With HSE06, we obtain for a nearest-neighbor O$_{\mathrm{i}}$–O$_{\mathrm{i}}$ pair in ordered Hf$_{0.5}$Zr$_{0.5}$O$_{2}$ [No. 7] (polar orthorhombic phase, Hf and Zr in alternate (001) planes, charge -1, spin 1/2, about C1 symmetry, nucleus: Hf with 8 O at 2.03 to 2.31 Å, 4.31 Å from the atom with the most spin) (remark: this charge is never the stable one; the isotropic part lacks core polarization) a Hf-177 isotropic HFCC of 9.40 MHz and a ¹⁷⁷Hf anisotropic hyperfine parameter b (A∥ = a + 2b) of 3.91 MHz.
Calculations on Si on Hf's site next to a vacancy of O in monoclinic HfO2 [P21/c] (charge +1, spin 1/2, on the O site with 3 Hf at a mean 2.08 Å, about C1 symmetry, nucleus: Hf with 6 O at 2.02 to 2.29 Å, 3.8 Å from the atom with the most spin) with PBEsol on HSE06 geometries (remark: hardly checked against measurements for such a metal; this charge is never the stable one; the orbital term is left out, and may be large; the isotropic part lacks core polarization) yield a Hf-177 isotropic HFCC of 247 MHz and a ¹⁷⁷Hf anisotropic hyperfine parameter b (A∥ = a + 2b) of 11.2 MHz.